methylated a-SiO2 representing SiOCH, with surface densities of 2.8 nm⁻² for Si-CH3 and 1.4 nm⁻² for OH, reaction O-H* + SiH2(NEt2)2 → O-SiH(NEt2)2* + H2 (SiH2(NEt2)2 = bis(diethylamino)silane), 1.45 nm² supercell by rev-vdW-DF2//r2SCAN+rVV10 (remark: r2SCAN+rVV10 missed its lab check on barriers; one patch of a glass that a learned potential made; the slab may have a lower form) => activation barrier (from the adsorbed state) 1.57 eV, transition-state energy (relative to the separated reactants) 0.61 eV
Si(100)-(2×1) surface with every surface dimer terminated by one Cl per atom, etch step (*Ge)(*Si)SiCl2 + HCl(g) → (*Si)SiCl3 + *GeH (HCl breaking the Si-Ge back bond; once the site has reacted with 1 Cl2; Ge in place of one of the site's Si neighbours), 1.18 nm² surface cell by RPBE//r2SCAN+rVV10 (remark: r2SCAN+rVV10 missed its lab check on barriers; includes the strain of a crowded layer) => activation barrier (from the adsorbed state) 1.81 eV, transition-state energy (relative to the separated reactants) 2.00 eV, reverse barrier 2.04 eV, overall barrier (largest rise from any state to a later one) 2.00 eV